DFT results

Q: What does PBEsol give for A15 Mo3Ir?
A: The bulk modulus B is 307 GPa.